DFT results

DFT-LDA predicts that L12 ScPd3 (space group Pm-3m) has a density of states N(E) averaged over approximately E_F ± 0.2 eV of 0.709 states/eV per atom, a ⟨v_F⟩ of 3.599 10⁵ m/s, a VRH shear modulus G of 76.98 GPa, a Hill Young's modulus E_H of 203.1 GPa, a c11 of 252.3 GPa and a c12 of 154.0 GPa.
DFT (PBEsol) gives WGeV (space group I4mm) a density of states N(E) averaged over approximately E_F ± 0.2 eV of 0.909 states/eV per atom, a ⟨v_F⟩ of 3.357 10⁵ m/s, a VRH shear modulus G of 88.73 GPa, a Hill Young's modulus E_H of 235.1 GPa, a c11 of 323.0 GPa and a c12 of 167.5 GPa.
DFT (PBE) gives rock-salt LaTe (space group Fm-3m) (-3% isotropic strain within the (111) plane) a density of states N(E) averaged over approximately E_F ± 0.2 eV of 0.555 states/eV per atom, a ⟨v_F⟩ of 7.849 10⁵ m/s and a mean in-plane stress σ_∥ (positive = tensile) of -1.081 GPa.
PW91 gives NiRuCu2 (space group I4/mmm) (on the lattice of NiAgCu2) a density of states N(E) averaged over approximately E_F ± 0.2 eV of 1.112 states/eV per atom, a ⟨v_F⟩ of 1.971 10⁵ m/s, a spin polarization P close to the Fermi level of -45.73 % and a maximum local spin moment of 1.044 Bohr magnetons.